First-principles data

Formula	Case	Functional	Remark	Result
H$_{2}$O + GeF$_{3}$(NH$_{2}$) reaction yielding NH$_{3}$ + GeF$_{3}$(OH) in water	pure water as a continuum only, non-dissociated solutes at 1 mol/L	LC-ωPBE-D3(BJ)/SMD//B3LYP-D4	checked against only a few measurements	Gibbs free energy of reaction at 25 °C -0.7 kJ/mol
loss of one O atom from adsorbed MoOCl$_{4}$ to the Mo(110) surface, leaving MoCl$_{4}$* and O*, at a CO precoverage of 5.3 per nm²	lateral cell area: 1.12 nm²	rev-vdW-DF2	this method missed its lab check on clean surfaces' barriers; the saddle has no imaginary mode on a rigid slab; the layer rearranges into a higher form than its reference, and a lower one may exist; further bonds break past the saddle	change in transition-state energy from the clean surface, with both energies relative to the gas 0.82 eV